We ran WC on a Pb-on-Sn substitution (PbSn) in hexagonal intermetallic Cu3Sn in P6_3/mmc, No. 194 (with 16.7% lead) and found that its density of states within about 0.4 eV of the Fermi level is 0.262 states/eV per atom. When B substituting for Si in Mg2GeSiN4 in P21 (1 in 4) is calculated with PBEsol+D3 (remark: doubtful: it includes the strain energy of another functional's geometry), the substitution energy is 3.4 eV. We ran DFT-LDA on Co3Ni4Sn4 in P3m1 and found that its density of states within about 0.4 eV of the Fermi level is 0.931 states/eV per atom and its largest spin moment on one atom is 0.000 μB. We ran DFT (PBEsol) on an ultrathin sheet of MoSeTe and found that its calculated band gap is 1.4 eV. When an ultrathin sheet of aluminum gallium selenide (Al5GaSe6) is calculated with PBE+D3(BJ) (remark: doubtful), the ionization energy is 5.4 eV. When WMoS4 in Pm is calculated with PBE+D3(BJ), the lattice constant a is 5.465 Å, the lattice constant b is 3.155 Å, the lattice constant c is 6.278 Å, the density is 6.541 g/cm³, the mean distance to the nearest neighbour is 2.402 Å and the β of the conventional cell is 106.9 °. We ran MACE-MPA-0 (machine-learned potential) on Y2Re4Si2BC in C2/m and found that its energy of formation is -0.5 eV/atom. When a neutral H interstitial (H_i) in hexagonal niobium tungsten selenide (NbWSe4) in P-6m2, No. 187 (24-site supercell) is calculated with DFT-LDA, the density of states within about 0.4 eV of the Fermi level is 0.307 states/eV per atom. When rammelsbergite (NiAs2) is calculated with r2SCAN meta-GGA, the density of states within about 0.2 eV of the Fermi level is 0.373 states/eV per atom. We ran DFT (PBEsol) on a neutral Ca vacancy defect (VCa) (6-fold site) in tetragonal Ca4PSbO in I4mm, No. 107 (relative to the pure elements, supercell of 35 atoms) and found that its defect formation energy is 4.1 eV. We ran DFT (PBEsol) on the monoclinic ordered Mg0.25Cd0.5Hg0.25Se(010) surface in Cm, No. 8 (thickness t = 10.7 Å) and found that its surface energy is 0.3 J/m2. We ran rev-vdW-DF2 on a neutral Mo antisite on the Se site (MoSe) (site 3 of 3) in trigonal ordered MoS1.25Se0.75 in P3m1, No. 156 (36-site supercell) and found that its mean outward shift of the defect site's first shell of neighbours is -0.104 Å and its largest shift of a host atom is 0.111 Å.